{"formula": "Pm-3m PrMg(110) on Ia-3 La2O3(110)", "xc": "r2SCAN+rVV10 with HSE06 band edges", "remark": "this method failed a lab check: a barrier's change between two metals on one substrate; 4f levels left out", "electron Schottky barrier [eV]": 0.807, "hole Schottky barrier [eV]": 4.10}